{"formula": "hexagonal Ca6MnN5", "sg": "P63/mcm", "xc": "r2SCAN (on a learned potential's structures, which DFT didn't relax again where its forces were small, with any size correction from that potential's own relaxations)", "Ca vacancy migration barrier along the lowest-energy path [eV]": 0.88}